Ag₂ScAlO₄ in P3̄m1, at 300 K; r2SCAN; a-axis κ_ph within one 100 nm crystallite 14 W m⁻¹ K⁻¹; single-grain lattice thermal conductivity κ_l (b axis, 100 nm grain) 14 W m⁻¹ K⁻¹; grain-interior phonon thermal conductivity parallel to c at 100 nm grain size 11 W m⁻¹ K⁻¹
MgPtSc₂O₆ in R3̄, at 600 K; r2SCAN; a-axis κ_ph within one 100 nm crystallite 4.3 W m⁻¹ K⁻¹; single-grain lattice thermal conductivity κ_l (b axis, 100 nm grain) 4.3 W m⁻¹ K⁻¹; grain-interior phonon thermal conductivity parallel to c at 100 nm grain size 5.0 W m⁻¹ K⁻¹
Mg14NiMnO16 in P4/mmm, at 600 K; r²SCAN+U; a-axis κ_ph within one 100 nm crystallite 7.6 W m⁻¹ K⁻¹; single-grain lattice thermal conductivity κ_l (b axis, 100 nm grain) 7.6 W m⁻¹ K⁻¹; grain-interior phonon thermal conductivity parallel to c at 100 nm grain size 8.2 W m⁻¹ K⁻¹
θ-Al2O3 in C2/m, at 300 K; r2SCAN; a-axis κ_ph within one 100 nm crystallite 15 W m⁻¹ K⁻¹; single-grain lattice thermal conductivity κ_l (b axis, 100 nm grain) 34 W m⁻¹ K⁻¹; grain-interior phonon thermal conductivity parallel to c at 100 nm grain size 17 W m⁻¹ K⁻¹
Na₂PdP₂O₇ in C2/c, at 300 K; r2SCAN; a-axis κ_ph within one 100 nm crystallite 1.7 W m⁻¹ K⁻¹; single-grain lattice thermal conductivity κ_l (b axis, 100 nm grain) 1.2 W m⁻¹ K⁻¹; grain-interior phonon thermal conductivity parallel to c at 100 nm grain size 1.9 W m⁻¹ K⁻¹
NaSm3GeS7 in P63, at 300 K; r2SCAN; a-axis κ_ph within one 100 nm crystallite 1.2 W m⁻¹ K⁻¹; single-grain lattice thermal conductivity κ_l (b axis, 100 nm grain) 1.2 W m⁻¹ K⁻¹; grain-interior phonon thermal conductivity parallel to c at 100 nm grain size 1.8 W m⁻¹ K⁻¹
ZnBeGe₂N₄ in I4̄, at 300 K; r2SCAN; a-axis κ_ph within one 100 nm crystallite 18 W m⁻¹ K⁻¹; single-grain lattice thermal conductivity κ_l (b axis, 100 nm grain) 18 W m⁻¹ K⁻¹; grain-interior phonon thermal conductivity parallel to c at 100 nm grain size 18 W m⁻¹ K⁻¹
VFe₄AlSi₂ in R3̄m, at 300 K; r2SCAN; a-axis κ_ph within one 100 nm crystallite 34 W m⁻¹ K⁻¹; single-grain lattice thermal conductivity κ_l (b axis, 100 nm grain) 34 W m⁻¹ K⁻¹; grain-interior phonon thermal conductivity parallel to c at 100 nm grain size 31 W m⁻¹ K⁻¹
Gd2GeI2 in P-3m1, at 300 K; r²SCAN+rVV10; a-axis κ_ph within one 100 nm crystallite 4.8 W m⁻¹ K⁻¹; single-grain lattice thermal conductivity κ_l (b axis, 100 nm grain) 4.8 W m⁻¹ K⁻¹; grain-interior phonon thermal conductivity parallel to c at 100 nm grain size 0.48 W m⁻¹ K⁻¹
magnesiotaaffeite-2N'2S (Mg₃BeAl₈O₁₆), at 300 K; r2SCAN; a-axis κ_ph within one 100 nm crystallite 13 W m⁻¹ K⁻¹; single-grain lattice thermal conductivity κ_l (b axis, 100 nm grain) 13 W m⁻¹ K⁻¹; grain-interior phonon thermal conductivity parallel to c at 100 nm grain size 9.8 W m⁻¹ K⁻¹
VWSe₂S₂ in P6̄m2, at 300 K; r²SCAN+rVV10; a-axis κ_ph within one 100 nm crystallite 30 W m⁻¹ K⁻¹; single-grain lattice thermal conductivity κ_l (b axis, 100 nm grain) 30 W m⁻¹ K⁻¹; grain-interior phonon thermal conductivity parallel to c at 100 nm grain size 0.67 W m⁻¹ K⁻¹
Ta₂FePtSn₂ in I4̄2d, at 300 K; r2SCAN; a-axis κ_ph within one 100 nm crystallite 5.9 W m⁻¹ K⁻¹; single-grain lattice thermal conductivity κ_l (b axis, 100 nm grain) 5.9 W m⁻¹ K⁻¹; grain-interior phonon thermal conductivity parallel to c at 100 nm grain size 5.1 W m⁻¹ K⁻¹
Nb2Co2GaBi in I-42d, at 600 K; r2SCAN; a-axis κ_ph within one 100 nm crystallite 4.8 W m⁻¹ K⁻¹; single-grain lattice thermal conductivity κ_l (b axis, 100 nm grain) 4.8 W m⁻¹ K⁻¹; grain-interior phonon thermal conductivity parallel to c at 100 nm grain size 3.3 W m⁻¹ K⁻¹
PdAs2O6 in P-31m, at 600 K; r2SCAN; a-axis κ_ph within one 100 nm crystallite 8.1 W m⁻¹ K⁻¹; single-grain lattice thermal conductivity κ_l (b axis, 100 nm grain) 8.1 W m⁻¹ K⁻¹; grain-interior phonon thermal conductivity parallel to c at 100 nm grain size 4.1 W m⁻¹ K⁻¹
CaHfN₂ in R3̄m, at 300 K; r2SCAN; a-axis κ_ph within one 100 nm crystallite 12 W m⁻¹ K⁻¹; single-grain lattice thermal conductivity κ_l (b axis, 100 nm grain) 12 W m⁻¹ K⁻¹; grain-interior phonon thermal conductivity parallel to c at 100 nm grain size 4.4 W m⁻¹ K⁻¹
MnZr₄(PO₄)₆ in R3̄, at 300 K; r²SCAN+U; a-axis κ_ph within one 100 nm crystallite 1.5 W m⁻¹ K⁻¹; single-grain lattice thermal conductivity κ_l (b axis, 100 nm grain) 1.5 W m⁻¹ K⁻¹; grain-interior phonon thermal conductivity parallel to c at 100 nm grain size 1.1 W m⁻¹ K⁻¹
marcasite-type FeSe2 in Pnnm, at 300 K; r2SCAN; a-axis κ_ph within one 100 nm crystallite 18 W m⁻¹ K⁻¹; single-grain lattice thermal conductivity κ_l (b axis, 100 nm grain) 16 W m⁻¹ K⁻¹; grain-interior phonon thermal conductivity parallel to c at 100 nm grain size 18 W m⁻¹ K⁻¹
PbSb2O6-type strontium metaantimonate in P3̄1m, at 600 K; r2SCAN; a-axis κ_ph within one 100 nm crystallite 5.0 W m⁻¹ K⁻¹; single-grain lattice thermal conductivity κ_l (b axis, 100 nm grain) 5.0 W m⁻¹ K⁻¹; grain-interior phonon thermal conductivity parallel to c at 100 nm grain size 1.9 W m⁻¹ K⁻¹
corundum-type Co₄Nb₂O₉, at 600 K; r²SCAN+U; a-axis κ_ph within one 100 nm crystallite 2.4 W m⁻¹ K⁻¹; single-grain lattice thermal conductivity κ_l (b axis, 100 nm grain) 2.4 W m⁻¹ K⁻¹; grain-interior phonon thermal conductivity parallel to c at 100 nm grain size 2.1 W m⁻¹ K⁻¹
AgBi₂RuO₆ in R3, at 300 K; r2SCAN; a-axis κ_ph within one 100 nm crystallite 1.1 W m⁻¹ K⁻¹; single-grain lattice thermal conductivity κ_l (b axis, 100 nm grain) 1.1 W m⁻¹ K⁻¹; grain-interior phonon thermal conductivity parallel to c at 100 nm grain size 1.0 W m⁻¹ K⁻¹
Bi₂MgZrO₆ in R3, at 300 K; r2SCAN; a-axis κ_ph within one 100 nm crystallite 1.9 W m⁻¹ K⁻¹; single-grain lattice thermal conductivity κ_l (b axis, 100 nm grain) 1.9 W m⁻¹ K⁻¹; grain-interior phonon thermal conductivity parallel to c at 100 nm grain size 1.8 W m⁻¹ K⁻¹
monoclinic double perovskite Sr₂InNbO₆, at 600 K; r2SCAN; a-axis κ_ph within one 100 nm crystallite 1.9 W m⁻¹ K⁻¹; single-grain lattice thermal conductivity κ_l (b axis, 100 nm grain) 1.8 W m⁻¹ K⁻¹; grain-interior phonon thermal conductivity parallel to c at 100 nm grain size 1.9 W m⁻¹ K⁻¹
Ca₂LaRuO₆ in Pc, at 300 K; r2SCAN; a-axis κ_ph within one 100 nm crystallite 1.6 W m⁻¹ K⁻¹; single-grain lattice thermal conductivity κ_l (b axis, 100 nm grain) 1.7 W m⁻¹ K⁻¹; grain-interior phonon thermal conductivity parallel to c at 100 nm grain size 1.6 W m⁻¹ K⁻¹
Eu₂SiO₃Cl₂ in I4/m, at 300 K; r2SCAN; a-axis κ_ph within one 100 nm crystallite 0.65 W m⁻¹ K⁻¹; single-grain lattice thermal conductivity κ_l (b axis, 100 nm grain) 0.65 W m⁻¹ K⁻¹; grain-interior phonon thermal conductivity parallel to c at 100 nm grain size 0.70 W m⁻¹ K⁻¹